Calculated properties

Compound & Symmetry & Case & Theory & Result \\
\hline
trigonal ZrV$_{2}$SnSe$_{8}$ & P$\bar{3}$m1 & non-spin-polarized & LDA & electronic DOS in a window of about ±0.4 eV centered on the Fermi energy 0.655 states/eV per atom \\
tetragonal MoCr$_{8}$ & I4/mmm & - & TM & electronic DOS in a window of about ±0.2 eV centered on the Fermi energy 0.648 states/eV per atom \\